Within r2SCAN+rVV10//rev-vdW-DF2, the reaction HCHO* → HCO* + H* on Ir(111) precovered with 3.9 CH per nm² (1.03 nm² cell) (remark: the same calculation in rev-vdW-DF2 missed its lab check on clean surfaces' barriers; the saddle is mainly another motion than the bond's breaking; the clean surface's value is doubtful) is found to have a transition-state energy relative to that on the clean surface, both referenced to the gas phase of 0.15 eV.
Within RPBE//rev-vdW-DF2, Ru(CH₂CHCHCH₂)(ads) → Ru(CH₂CHCHCH)(ads) + H(ads) on Ru(0001) at an O precoverage of 11.8 nm⁻² (1.02 nm² of surface per periodic cell) (remark: the barrier may be too high, as the path starts above the reactants' lowest state; it binds differently on the clean surface) is found to have a transition-state energy relative to that on the clean surface, both referenced to the gas phase of 1.74 eV.
the reaction Cu(dmap)2* → Cu(CH3N(CH3)CH2CH(CH2)O)(dmap)* + H* on Al-terminated θ-CuAl2(001) precovered with 3.8 CH3 per nm² (1.83 nm² cell, dmap: 1-dimethylamino-2-propoxide) was studied in r2SCAN+rVV10//rev-vdW-DF2 (remark: the same calculation in rev-vdW-DF2 missed its lab check on clean surfaces' barriers; the surface itself rearranges; the layer rearranges into a higher form than its reference, and a lower one may exist; the search may have missed a lower arrangement of the layer; it binds differently on the clean surface), where its transition-state energy relative to that on the clean surface, both referenced to the gas phase equals -0.26 eV.
Within r2SCAN+rVV10//rev-vdW-DF2, hydrogen-assisted abstraction MoO₂Cl₂* + H* → MoO₂Cl* + HCl* on Mo(110) precovered with 10.7 H per nm² (1.12 nm² of surface per periodic cell) (remark: the same calculation in rev-vdW-DF2 missed its lab check on clean surfaces' barriers; only an estimate, as no saddle converged; the clean surface's value is doubtful) is found to have a transition-state energy relative to that on the clean surface, both referenced to the gas phase of 0.90 eV.
the reaction H2O* → OH* + H* on Si-terminated tetragonal MoSi2(112) precovered with 12.1 O per nm² (1.24 nm² cell) was studied in rev-vdW-DF2 (remark: this method missed its lab check on clean surfaces' barriers; the layer has a lower arrangement that the search missed; the surface itself rearranges; may include a further rebuilding of the surface), where its transition-state energy relative to that on the clean surface, both referenced to the gas phase equals -0.52 eV.
Within r2SCAN+rVV10//rev-vdW-DF2, the reaction Rh(C2H4)2(acac)* → Rh(CH3C(O)CHC(CH2)O)(C2H4)2* + H* on Rh(111) precovered with 23.5 B per nm² (1.57 nm² cell, acac: acetylacetonate) (remark: the same calculation in rev-vdW-DF2 missed its lab check on clean surfaces' barriers; the layer has a lower arrangement that the search missed; the search may have missed a lower arrangement of the layer; the slab's lower magnetic state isn't used; it binds differently on the clean surface; the clean surface's cell may differ in width) is found to have a transition-state energy relative to that on the clean surface, both referenced to the gas phase of 1.90 eV.
Within rev-vdW-DF2, the reaction Al(CH3)3* → Al(CH3)2* + CH3* on Al/Ni-terminated NiAl(110) precovered with 3.7 (Cp) per nm² (1.64 nm² of surface per periodic cell) (remark: this method missed its lab check on clean surfaces' barriers; the barrier may be too high, as the path starts above the reactants' lowest state; the saddle has no imaginary mode on a rigid slab; the saddle is mainly another motion than the bond's breaking; it binds differently on the clean surface; the clean surface's cell may differ in width) is found to have a transition-state energy relative to that on the clean surface, both referenced to the gas phase of 1.35 eV.
Within r2SCAN+rVV10//rev-vdW-DF2, the reaction CO* → C* + O* on Ni/Si-terminated NiSi(111) precovered with 13.0 Si per nm² (1.16 nm² cell) (remark: the same calculation in rev-vdW-DF2 missed its lab check on clean surfaces' barriers; the surface itself rearranges; the clean surface was searched harder than the layer) is found to have a transition-state energy relative to that on the clean surface, both referenced to the gas phase of 0.57 eV.
Within rev-vdW-DF2, SiH₃Cl* → SiH₃* + Cl* on Si-terminated C54-TiSi₂(111) (8.8 preadsorbed Si/nm²) (1.36 nm² of surface per periodic cell) (remark: this method missed its lab check on clean surfaces' barriers; the clean surface's value is doubtful) is found to have a transition-state energy relative to that on the clean surface, both referenced to the gas phase of 0.34 eV.
Within optB88-vdW//rev-vdW-DF2, the reaction OH* → H* + O* on Co/Si-terminated CoSi(100) precovered with 15.4 Si per nm² (1.17 nm² cell) (remark: the same calculation in rev-vdW-DF2 missed its lab check on clean surfaces' barriers; the barrier may be too high, as the path starts above the reactants' lowest state; the surface itself rearranges) is found to have a transition-state energy relative to that on the clean surface, both referenced to the gas phase of -0.42 eV.
Within rev-vdW-DF2, Al(C₂H₅)₃_ad → Al(C₂H₅)₂_ad + C₂H₅_ad on O-precovered RuAl(100) (Al-term., 15.8 O_ad/nm²) (1.07 nm² of surface per periodic cell) (remark: this method missed its lab check on clean surfaces' barriers; the surface itself rearranges; may include a further rebuilding of the surface; it binds differently on the clean surface) is found to have a transition-state energy relative to that on the clean surface, both referenced to the gas phase of -0.96 eV.